We ran r2SCAN on an O atom (bonded to 1 In and 2 Ga; 2.55 Å from the defect) at an O vacancy (charge +2; the missing O was bonded to 2 Ga and 3 Zn; nearest metals Zn at 2.1 Å, Ga at 2.2 Å, Zn at 2.4 Å, Zn at 2.4 Å and Ga at 2.8 Å) in low-density amorphous InGaZnO4 (5.53 g/cm³) (remark: such values missed their lab check; a learned potential made the glass; includes a lasting rearrangement of the glass) and found that its ¹⁷O quadrupole coupling constant (C_Q) is 4.98 MHz and its asymmetry ηQ of the quadrupole coupling tensor is 0.84. We ran CCSD(T)//ωB97X-D3(BJ) on the gas-phase dissociative ionization e⁻ + WMe4 → WMe3⁺ + CH3 + 2 e⁻ (remark: not checked against measurements; a ground state's spin is unsure) and found that its thermodynamic threshold energy at 0 K is 9.92 eV. When iridium (space group No. 225) (under uniaxial tension along [110], all other stress components relaxed) is calculated with r2SCAN, the minimum eigenvalue of the acoustic tensor at 5% tensile strain is 129.6 GPa and the minimum eigenvalue of the acoustic tensor at 7.5% tensile strain is 65.9 GPa. When HBr adsorbed on amorphous Si3N4 with 4.3 NH2 and 4.3 NH per nm² (coverage 0.86 per nm², intact) is calculated with r2SCAN+rVV10 (remark: not checked against measurements; one small patch, and a learned potential made the glass; the surface is metastable, as it has a lower form; at best metastable, as a reacted form is lower in r2SCAN+rVV10), the adsorption energy, negative when adsorption is favourable is -0.33 eV. When the reaction O-H* + HfCp(NMe2)3 → O-Hf(C5H5)(NMe2)2* + HNMe2 (first ligand exchange) on hydroxylated α-cristobalite SiO2(101) with 4.9 single silanols per nm² (in-plane supercell area 1.63 nm²) is calculated with ωB97M-V//r2SCAN+rVV10 (remark: not checked against measurements), the binding energy before reaction (negative if bound) is -1.10 eV, the energy of the separated products relative to the separated reactants is -1.59 eV, the energy of reaction from isolated reactants to isolated products, at the best site identified is -1.83 eV, the energy change from separated reactants to products still adsorbed on the surface is -2.37 eV and the desorption energy E_des (gaseous product) is 0.78 eV. When zinc blende GaN co-doped with 25% Zn and 25% Zr on the cation sites (fully relaxed Ga24Zn12Zr12N48 supercell, one special quasi-random structure) is calculated with HSE06 on r2SCAN+rVV10 geometries (remark: not checked against measurements), the valence band top measured from that of the wurtzite phase, using anion alignment is -0.05 eV and the conduction band edge position relative to the wurtzite conduction band edge, aligned at the anions is -0.26 eV. When a Ta atom (bonded to 4 N at 2.14 to 2.27 Å; 0.3 Å outside the electrode's outer plane) in a stack of amorphous HfO2 between TaN(001) electrodes is calculated with LAK ΔSCF on r2SCAN geometries (remark: atoms' shifts narrowly missed their lab check; one small model of the interface), the Ta 4f BE shift vs. TaF5(g) (solid from EF, gas from E_vac) is -12.15 eV and the Ta 4f binding energy shift relative to the average peak position in the electrode interior is -0.49 eV. We ran r2SCAN+rVV10 on Be-substituted wurtzite AlN, 18.8% on cation sites, with 6.25% of N sites vacant to compensate (no applied stress, one SQS realization with cell contents Al39Be9N45, uniformly poled (one domain)) (remark: not checked against measurements) and found that its piezoelectric coefficient e33 is 1.39 C/m², its piezoelectric coefficient e31 is -0.50 C/m², its piezoelectric coefficient e15 is -0.24 C/m² and its piezoelectric modulus e31,f of a laterally clamped film is -0.94 C/m². When one Ti atom on free-standing monolayer 1H-MoS2 with a 21.8° tilt boundary of pentagons and heptagons, with S-S bonds is calculated with rev-vdW-DF2 on r2SCAN+rVV10 geometries (remark: the same calculation in r2SCAN+rVV10 missed its lab check), the E_ads at the most favorable site, referenced to the isolated atom, positive for binding is 7.43 eV and the energy relative to an adatom on the pristine sheet at its deepest site is -4.71 eV. We ran r2SCAN on an O atom (bonded to 2 Ga; to 3 Ga without the defect; 2.75 Å from the defect) at an O vacancy (charge 0; the missing O was bonded to 2 In and 2 Ga; nearest metals In at 2.0 Å, In at 2.0 Å, Ga at 2.1 Å, Ga at 2.5 Å and Ga at 3.1 Å) in a-InGaO (In:Ga = 1:5) (remark: not checked against measurements; a learned potential made the glass; with the core hole its sign may differ) and found that its O 1s XPS binding energy shift (initial-state approximation) referenced to the mean of all O sites in the defect-free film is -0.44 eV and its initial-state contribution to the O 1s binding energy shift, referenced to the same atom with no defect present is 0.06 eV. We ran transition-state theory on rev-vdW-DF2//r2SCAN+rVV10 on the reaction MoO2Cl2 → MoOCl2* + O* at a full inhibitor layer of butylphosphonic acid (bound by BuPO3H2 → PC4H10O3* + ½ H2; 5.7 per nm²) on Ru (0001), bare (surface cell area 1.57 nm², p = 10 Pa) (remark: not checked against measurements; an inhibitor lifts off the surface, over an unknown barrier; from a constrained structure, not a true saddle; includes a rearrangement of the surface; other bonds change too; the adsorbed precursor is ionized, so this holds only at about one per cell; the inhibitors move aside, over an unknown barrier; the reference layer relaxed to a lower form; the top may be a constrained point on the way into the layer; with estimated vibrations) and found that its log10 of the rate constant from the adsorbed state in s⁻¹ at 400 °C is -3.5. We ran rev-vdW-DF2 on the Ta(CH3CH(CH2)CH3)(CH3)3Cl adsorbate on the Al-terminated Al3Ta(110) slab (remark: this method missed its lab check; some starts fell apart, so it may be short-lived) and found that its formation energy relative to Ta(s), CH4(g), HCl(g) and H2(g) is 3.33 eV. When an unsupported (111) nanosheet comprising 5 cationic layers of orthorhombic Pca21-Hf0.5Zr0.5O2 (polarization along c, alternating Hf and Zr planes, 1 F⁻ adsorbed on the positive surface and as many H⁺ on the negative surface per 45 Å² cell) is calculated with r2SCAN+rVV10 (remark: not checked against measurements), the avg. O bond length (O CN = 2, negative polar face) is 2.00 Å, the average Bader charge of 2-fold cation-coordinated oxygen at the negatively polarized surface is -1.27 e, the avg. O bond length (O CN = 3, negative polar face) is 2.15 Å, the average Bader charge of 3-fold cation-coordinated oxygen at the negatively polarized surface is -1.34 e, the avg. O bond length (O CN = 4, negative polar face) is 2.18 Å and the average Bader charge of 4-fold cation-coordinated oxygen at the negatively polarized surface is -1.33 e. When a Se_O center in monoclinic hafnium dioxide (O site in a shell of 3 Hf, mean radius 2.08 Å, charge states +2 and +1 with net moments of 0 μB and 1 μB respectively) is calculated with HSE06 (remark: it has rearranged away from the named sites; one charge is never the lowest (negative U)), the total mass-weighted distortion ΔQ (+2/+1) is 5.07 amu^½ Å and the maximum ionic displacement between the +2 and +1 charge states is 0.39 Å. When an O atom (bonded to 1 In, 1 Ga and 1 Zn at 1.84 to 2.16 Å) in a-In–Ga–Zn–O with cation ratio In:Ga:Zn = 4:2:3 (non-defective cell, melt-quench realization 3) is calculated with r2SCAN (remark: such values missed their lab check; a learned potential made the glass), the ¹⁷O quadrupole coupling constant (C_Q) is 5.09 MHz and the asymmetry ηQ of the quadrupole coupling tensor is 0.69. When A15 Mo3Ge ((111)-oriented single crystal, current in the (111) plane at 90° to [10-1], completely diffuse boundary scattering at the surfaces) is calculated with r2SCAN + a Boltzmann size-effect model (remark: not checked against measurements; its bulk resistivity comes from a calculation that missed its lab check), the square-wire resistivity at 295 K and 5 nm linewidth is 32.6 uOhm cm, the square-wire resistivity at 295 K and 10 nm linewidth is 23.5 uOhm cm and the square-wire resistivity at 295 K and 20 nm linewidth is 19.1 uOhm cm.